Calculated properties

| Compound | System | Functional | Remark | Result |
|---|---|---|---|---|
| gallium zinc oxide (amorphous, 2 Ga per 1 Zn) | O atom (neighbours Ga at 1.89 Å (which has 3 O), Ga at 1.92 Å (4 O), Ga at 1.92 Å (4 O); 2.55 Å from the defect) at an O vacancy (charge +1; the missing O was bonded to 2 Ga and 1 Zn; nearest metals Ga at 1.4 Å, Ga at 1.8 Å, Zn at 2.6 Å, Ga at 3.5 Å and Zn at 3.6 Å) | LAK on r2SCAN geometries | a learned potential made the glass; this form is never the stable one in HSE06 | s-like net spin within the atom's PAW radius 0.006 electrons; p-orbital spin population in the atom's PAW sphere 0.063 electrons |
| the gas-phase reaction HfCpCl3 + Si(NH2)(OSiH3)3 → Hf(NH2)CpCl2 + SiCl(OSiH3)3 | second reactant: a molecular model of an amino group on oxide; surface modeled: silicon oxynitride | ωB97M-V//ωB97X-D3(BJ) | another of the model's groups binds in the highest saddle, which may lie too low | Eckart transmission coefficient for the highest-energy transition state at 100 °C 1; Eckart transmission coefficient for the highest-energy transition state at 200 °C 1; Eckart transmission coefficient for the highest-energy transition state at 300 °C 1; Eckart transmission coefficient for the highest-energy transition state at 400 °C 1 |